NiFeAlO4 (Imma) | PBE | mean atomic volume: 10 Å^3/atom
Sn2SrSb2 (R-3m) | r2SCAN | mean atomic volume: 33 Å^3/atom
NiFeAs (P-62m) | r2SCAN | mean atomic volume: 13 Å^3/atom
SrSe15O31 (Pm) | r2SCAN+rVV10 | magnetic moment per atom: 0.0 μB per atom